DFT results

| Compound | System | Functional | Remark | gas-phase mole fraction at the 1 Torr saturation temperature |
|---|---|---|---|---|
| gaseous CuC14H25N2O in the saturated vapor over solid Cu2(C14H25N2O)2 (C14H25N2O has SMILES COC(=NC1CCCCC1)[N-]C1CCCCC1) | molecular crystal, space group P21/c, 2 formula units per primitive cell | r2SCAN-D4//rev-vdW-DF2 | the same calculation in rev-vdW-DF2 missed its lab check on differences between like compounds; melting and decomposition are ignored; this method overstates metal-organics' vapor pressures, on average over tenfold; a very soft mode may overstate the entropy and pressure | 1.1e-20 |
| gaseous Hg2I4 in the saturated vapor over solid HgI2 | layered solid with I41/amd symmetry and 8 formula units per primitive unit cell | PBE0-D4//rev-vdW-DF2 | the same calculation in rev-vdW-DF2 missed its lab check on differences between like compounds; melting and decomposition are ignored | 3.8e-05 |
| gaseous MgC17H33NO3 in the saturated vapor over solid Mg2(thd)2(dmamp)2 | molecular crystal, space group P-1, 1 formula unit per primitive cell | r2SCAN+rVV10//rev-vdW-DF2 | the same calculation in rev-vdW-DF2 missed its lab check on differences between like compounds; melting and decomposition are ignored; a very soft mode may overstate the entropy and pressure | 2.3e-07 |
| gaseous SnC2H6S in the saturated vapor over solid Sn3(Me)6S3 | molecular solid crystallizing in P21/c, primitive cell containing 8 formula units | r2SCAN+rVV10//rev-vdW-DF2 | the same calculation in rev-vdW-DF2 missed its lab check on differences between like compounds; melting and decomposition are ignored | 5.8e-16 |
| gaseous CeC16H36O4 in the saturated vapor over solid Ce2(OtBu)8 | molecular solid crystallizing in P21/c, primitive cell containing 2 formula units | PBE0-D4//rev-vdW-DF2 | the same calculation in rev-vdW-DF2 missed its lab check on differences between like compounds; melting and decomposition are ignored; this method overstates metal-organics' vapor pressures, on average over tenfold; a very soft mode may overstate the entropy and pressure | 1 |
| gaseous MoCl5 in the saturated vapor over solid Mo2Cl10 | molecular crystal, space group P21/c, 4 formula units per primitive cell | PBE0-D4//rev-vdW-DF2 | the same calculation in rev-vdW-DF2 missed its lab check on differences between like compounds; melting and decomposition are ignored; the crystal's vibrations may need more k-points; the crystal's electronic state is unsure | 1 |
| gaseous Pt2(CO)2Cl4 in the saturated vapor over solid Pt2(CO)2Cl4 | molecular solid crystallizing in P42/m, primitive cell containing 2 formula units | r2SCAN+rVV10//rev-vdW-DF2 | the same calculation in rev-vdW-DF2 missed its lab check on differences between like compounds; melting and decomposition are ignored | 1 |
| gaseous HfC20H40O5 in the saturated vapor over solid Hf2(thd)2(OiPr)6 | molecular crystal, s.g. P-1, 1 formula unit per primitive cell, crystallographic disorder resolved into an ordered model | r2SCAN+rVV10//rev-vdW-DF2 | the same calculation in rev-vdW-DF2 missed its lab check on differences between like compounds; melting and decomposition are ignored; a very soft mode may overstate the entropy and pressure | 0.39 |
| gaseous Cd2Br4 in the saturated vapor over solid CdBr2 | layered solid with P63mc symmetry and 2 formula units per primitive unit cell | rev-vdW-DF2 | this method missed its lab check on differences between like compounds; melting and decomposition are ignored; this functional's sublimation energies depend on the pseudopotentials | 0.0028 |
| gaseous Ga2(C5H10N)2(Me)4 in the saturated vapor over solid Ga2(C5H10N)2(Me)4 (C5H10N has SMILES [NH-]C1CCCC1) | molecular crystal, space group P21, hypothetical packing copied from the Al analogue | PBE0-D4//rev-vdW-DF2 | the same calculation in rev-vdW-DF2 missed its lab check on differences between like compounds; melting and decomposition are ignored; this method overstates metal-organics' vapor pressures, on average over tenfold | 1 |